Computed values

At the r2SCAN+SOC level, a Hg_Al center (11-fold site) in Ba7Al13 [P-3m1, trigonal] (1 in 26) (remark: doubtful: it includes the strain energy of another functional's geometry) shows a ΔE_sub of -0.29 eV.
According to MACE-MPA-0+D3(BJ) (machine-learned potential), a Sb_Zn center (site 4 of 5) in MgHg2Zn5S8 [P3m1, trigonal] (1 in 15) has a ΔE_sub of 2.28 eV.
At the optB88-vdW level, Ag substituting for Hg in HgGeF6 [R-3] (1 in 4) (remark: doubtful: it includes the strain energy of another functional's geometry) shows a ΔE_sub of 1.17 eV.
At the MACE-MPA-0 (machine-learned potential) level, a P_Ge center (site 9 of 12) in ordered Sn0.0625Ge0.75Si0.1875 [Pm, monoclinic] (1 in 24) shows a ΔE_sub of -0.01 eV.
According to DFT (PBEsol), a Nb_Al center in AlB2 [P-3m1, trigonal] (1 in 18) has a ΔE_sub of -1.76 eV.
At the DFT (PBEsol) level, a Pt_Al center in RuAl2 [Fddd, orthorhombic] (1 in 16) shows a ΔE_sub of 1.48 eV.
According to optB86b-vdW, Cd substituting for Hg in MgHgSe2 [P21/m] (1 in 8) (remark: doubtful: it includes the strain energy of another functional's geometry) has a ΔE_sub of -0.61 eV.
According to DFT-LDA, a Sb_Te center in ordered CdS0.6Te0.4 [Cm, monoclinic] (1 in 6) (remark: doubtful: it includes the strain energy of another functional's geometry) has a ΔE_sub of 1.43 eV.
According to DFT (PBEsol), a Hg_Zn center in chalcopyrite ZnSiP2 (1 in 10) has a ΔE_sub of 0.94 eV.
At the DFT (r2SCAN) level, a Pd_Cu center (site 3 of 3) in Ti3Cu4Al [Pmm2, orthorhombic] (1 in 16) shows a ΔE_sub of -0.91 eV.
According to DFT (PBEsol), an Au_Ni center in HfCoNi4 [F-43m, cubic] (1 in 16) has a ΔE_sub of 0.62 eV.
According to PET-OMat-S (machine-learned potential), a S_N center (3-fold site) in Hf3N2O3 [Cmc2_1, orthorhombic] (1 in 8) has a ΔE_sub of 1.02 eV.
According to DFT (r2SCAN), C substituting for P in Ni2PO5 [Fddd] (1 in 4) has a ΔE_sub of 6.35 eV.
According to r2SCAN+SOC, a Ta_Hf center in AlB2-type HfB2 (1 in 8) has a ΔE_sub of 1.07 eV.
At the hybrid DFT (HSE06) level, Mg substituting for Sn in chalcopyrite CdSnP2 [I-42d] (1 in 8) (remark: doubtful: it includes the strain energy of another functional's geometry) shows a ΔE_sub of 1.32 eV.
At the hybrid DFT (HSE06) level, Cd substituting for Ag in Pd5AgSi [P4/mmm] (1 in 4) shows a ΔE_sub of -1.16 eV.
At the r2SCAN+rVV10 level, Pb substituting for In in InGa3PAs3 [R3m] (1 in 4) (remark: doubtful) shows a ΔE_sub of 1.68 eV.
At the PET-OMAD-S (machine-learned potential) level, a Ge_Cu center in velikite (Cu2HgSnS4) (1 in 8) shows a ΔE_sub of 1.50 eV.
At the DFT (r2SCAN) level, a Ba_La center in LaRhP [I4_1md, tetragonal] (1 in 10) shows a ΔE_sub of 1.60 eV.
According to SevenNet-l3i5 (machine-learned potential), a Bi_Se center (next to 3 Ta) in TaMoS3Se [P3m1, trigonal] (1 in 6) (remark: doubtful: it includes the strain energy of another functional's geometry) has a ΔE_sub of 1.36 eV.
According to DFT (PBEsol), a Bi_Ge center in Ca4Ag3Ge [R-3m, rhombohedral] (1 in 4) has a ΔE_sub of -0.38 eV.
According to DFT (PBEsol), Mn substituting for Cr in CrAl3 [I4/mmm] (1 in 8) has a ΔE_sub of -0.42 eV.
At the DFT (r2SCAN) level, a Pb_Na center in CsRbNa2S2 [P4mm, tetragonal] (1 in 8) shows a ΔE_sub of 2.91 eV.
According to r2SCAN+rVV10, a Fe_Ge center (site 3 of 3) in CaGeO3 wollastonite (1 in 6) has a ΔE_sub of 2.09 eV.
At the PET-OMat-S (machine-learned potential) level, a Ti_Al center in Cr3Si-type Mo3Al (1 in 8) shows a ΔE_sub of 0.79 eV.
At the hybrid DFT (HSE06) level, an Ir_Pt center (next to 6 Al, 2 Ni and 4 Pt) in Pt3NiAl2 [C2/m, monoclinic] (1 in 18) shows a ΔE_sub of 0.58 eV.
At the DFT (r2SCAN) level, a Ga_Sn center in a sheet of InSnTe (1 in 8) shows a ΔE_sub of 0.19 eV.
According to hybrid DFT (HSE06), an In_Zn center (next to 2 Cu and 10 Zn) in CuZn8 [I4/mmm, tetragonal] (1 in 24) has a ΔE_sub of 0.50 eV.
At the PET-OMat-S (machine-learned potential) level, a Sb_Cd center in CdCr2S4 [I4_1/amd, tetragonal] (1 in 4) shows a ΔE_sub of 1.92 eV.
At the DFT (r2SCAN) level, Bi substituting for Ca (site 3 of 3) in Ca5ZnO6 [C2/m] (1 in 20) shows a ΔE_sub of 7.01 eV.
At the hybrid DFT (HSE06) level, Hf substituting for Nb (next to 7 Mo and 1 Nb) in Nb9Mo7 [Pm-3m] (1 in 18) shows a ΔE_sub of 0.61 eV.
According to hybrid DFT (HSE06), a P_C center in Ti6GaC [R-3, rhombohedral] (1 in 4) (remark: doubtful: it includes the strain energy of another functional's geometry) has a ΔE_sub of 1.08 eV.